{"formula": "La3BiO3", "sg": "C2/m", "xc": "r²SCAN + spin-orbit coupling", "remark": "The undoped crystal's own electrons and holes change the coefficient by 10 μV/K or more up to 10¹⁸ per cm³ at 600 K and up to 10¹⁹ at 900 K, and the second set's often at heavier doping and lower temperature too. Those values hang on the gap, and on giving electrons and holes the same relaxation time. r2SCAN usually makes a gap too narrow. HSE06 gives these bands a gap of 0.89 eV", "S (undoped, highest-σ direction, 600 K) [μV K⁻¹]": 667, "S (undoped, highest-σ direction, 900 K) [μV K⁻¹]": 484, "intrinsic Seebeck coefficient along the second most conductive axis at 600 K [μV K⁻¹]": -376, "intrinsic Seebeck coefficient along the second most conductive axis at 900 K [μV K⁻¹]": -327, "thermopower S at 600 K (undoped, direction of third-highest electrical conductivity) [μV K⁻¹]": -498, "thermopower S at 900 K (undoped, direction of third-highest electrical conductivity) [μV K⁻¹]": -407}